First-principles data

According to rev-vdW-DF2, gaseous Zn2(C14H25N2Si)2(Me)2 (C14H25N2Si has SMILES CC(C)C(C)(C)[Si](C)(C)[N-]Cc1ccccn1) (from the crystal with space group P21/c, 2 formula units per primitive cell) has a dipole moment magnitude of 1.28 D, an average Zn–N bond length of 2.121 Å and an average Zn–C bond length of 1.984 Å.

At the ωB97X-D3(BJ) level, gaseous OsO3(SiH3)(OH) (remark: a species has a lower, rearranged form) shows a magnitude of the dipole moment of 2.57 D.

According to scalar-relativistic r²SCAN, a two-atom system of uncharged Ca and V in free space (lowest state identified, negative values mean the vanadium end is negative) has a μ(R = 0.2 Å) of -1.81 D, a μ(R = 0.25 Å) of -2.20 D, a μ(R = 0.3 Å) of -2.46 D, a μ(R = 0.35 Å) of -1.84 D, a μ(R = 0.4 Å) of -1.38 D and a μ(R = 0.45 Å) of -1.28 D.

At the PBE0-D3(BJ) level, gaseous As(NMe2) (remark: a ground state's spin is unsure) shows a total dipole moment of 2.24 D, an orbital energy of the HOMO of -5.12 eV, a computed HOMO–LUMO gap of 2.90 eV, a zero point energy of 215.0 kJ mol⁻¹, a standard absolute molar entropy, 298 K of 312 J/(mol K) and a harmonic frequency of the strongest IR band of 3005 cm^-1.

According to ωB97M-V without VV10//ωB97X-D3(BJ), gaseous PtBr2(CO)2 (name: dibromodicarbonylplatinum) has a permanent electric dipole moment of 4.82 D.

At the ωB97M-V without VV10//ωB97X-D3(BJ) level, gaseous IrCl2(NH2) (name: amidodichloroiridium) shows a permanent electric dipole moment of 3.97 D.

At the ωB97M-V without VV10//ωB97X-D3(BJ) level, gaseous SiCl2(SH) (name: dichloro(sulfanyl)silicon) shows a permanent electric dipole moment of 1.34 D.

According to ωB97M-V without VV10//ωB97X-D3(BJ), gaseous TiFCl2 (name: dichlorofluorotitanium) has a permanent electric dipole moment of 0.27 D.

At the scalar-relativistic r²SCAN level, a two-atom system of uncharged Br and Hf in free space (lowest state identified, negative values mean the hafnium end is negative) shows a μ(R = 1.4 Å) of 0.19 D, a μ(R = 1.5 Å) of 0.45 D, a μ(R = 1.6 Å) of 0.50 D, a μ(R = 1.8 Å) of 0.30 D, a μ(R = 2 Å) of 0.17 D and a μ(R = 2.2 Å) of 0.37 D.

At the ωB97M-V without VV10//ωB97X-D3(BJ) level, gaseous Al(iBu)3 (name: triisobutylaluminium (TIBA)) shows a permanent electric dipole moment of 0.13 D.

At the PBE0-D3(BJ) level, gaseous TaCl4(dmp) (dmp: 3-dimethylaminopropyl) shows a total dipole moment of 4.93 D, an orbital energy of the HOMO of -7.62 eV, a computed HOMO–LUMO gap of 4.82 eV, a zero point energy of 459.9 kJ mol⁻¹, a standard absolute molar entropy, 298 K of 514 J/(mol K) and a harmonic frequency of the strongest IR band of 346 cm^-1.

At the ωB97M-V without VV10//ωB97X-D3(BJ) level, gaseous Hf(OMe)4(NHMe2) (name: (dimethylamine)tetramethoxohafnium) shows a permanent electric dipole moment of 1.48 D.

According to PBE0-D3(BJ), gaseous AlCl2(hfac) (hfac: hexafluoroacetylacetonato) has a total dipole moment of 3.84 D, an orbital energy of the HOMO of -8.93 eV, a computed HOMO–LUMO gap of 4.91 eV, a zero point energy of 189.2 kJ mol⁻¹, a standard absolute molar entropy, 298 K of 530 J/(mol K) and a harmonic frequency of the strongest IR band of 1253 cm^-1.

At the ωB97M-V without VV10//ωB97X-D3(BJ) level, gaseous CFCl2Br (name: bromodichlorofluoromethane) shows a permanent electric dipole moment of 0.51 D and a static isotropic electronic polarizability α<sub>iso</sub> of 9.60 Å^3.

According to PBE0-D3(BJ), gaseous AlH(CH3)F has a dipole moment (magnitude) of 1.87 D, an E(HOMO) of -8.32 eV, a computed HOMO-LUMO gap of 7.41 eV, a zero-point vibration energy of 116.4 kJ mol⁻¹ and a S⦵ at 298 K of 299 J/(mol K).

According to scalar-relativistic r²SCAN, a two-atom system of uncharged Mn and Cs in free space (lowest state identified, negative values mean the cesium end is negative) has a μ(R = 0.3 Å) of 0.99 D, a μ(R = 0.35 Å) of 0.47 D, a μ(R = 0.4 Å) of 1.22 D, a μ(R = 0.45 Å) of -0.11 D, a μ(R = 0.5 Å) of -0.47 D and a μ(R = 0.6 Å) of -0.65 D.

At the PBE0-D3(BJ) level, gaseous GeMe3(NSi2H6) (NSi2H6: disilylamido) shows a total dipole moment of 1.96 D, an orbital energy of the HOMO of -7.09 eV, a computed HOMO–LUMO gap of 6.73 eV, a zero point energy of 438.0 kJ mol⁻¹, a standard absolute molar entropy, 298 K of 485 J/(mol K) and a harmonic frequency of the strongest IR band of 946 cm^-1.

At the ωB97M-V without VV10//ωB97X-D3(BJ) level, gaseous SnCl2(thf) (name: dichloro(tetrahydrofuran)tin) shows a permanent electric dipole moment of 5.48 D.

At the scalar-relativistic r²SCAN level, a two-atom system of uncharged Li and Cl in free space (lowest state identified, negative values mean the chlorine end is negative) shows a μ(R = 1.2 Å) of -4.22 D, a μ(R = 1.3 Å) of -4.43 D, a μ(R = 1.4 Å) of -4.70 D and a μ(R = 1.5 Å) of -5.02 D.

According to scalar-relativistic r²SCAN, a two-atom system of uncharged Kr and Rb in free space (lowest state identified, negative values mean the rubidium end is negative) has a μ(R = 1.3 Å) of -0.74 D, a μ(R = 1.4 Å) of -0.23 D, a μ(R = 1.5 Å) of 0.10 D, a μ(R = 1.6 Å) of 0.42 D, a μ(R = 1.8 Å) of 0.52 D and a μ(R = 2 Å) of 0.10 D.

According to ωB97M-V without VV10//ωB97X-D3(BJ), gaseous SnF4(py) (name: tetrafluoro(pyridine)tin) has a permanent electric dipole moment of 9.46 D.

At the ωB97X-D3(BJ) level, gaseous Al(CH3CH(CH3)O)(SiH3)(CH3) shows a magnitude of the dipole moment of 0.62 D.

According to ωB97M-V without VV10//ωB97X-D3(BJ), gaseous GaH2(OtBu) (name: (tert-butoxo)dihydridogallium) has a permanent electric dipole moment of 1.16 D.

According to PBE0-D3(BJ), gaseous PEt3 has a total dipole moment of 1.33 D, an orbital energy of the HOMO of -6.24 eV, a computed HOMO–LUMO gap of 6.11 eV, a zero point energy of 522.0 kJ mol⁻¹, a standard absolute molar entropy, 298 K of 410 J/(mol K) and a harmonic frequency of the strongest IR band of 3120 cm^-1.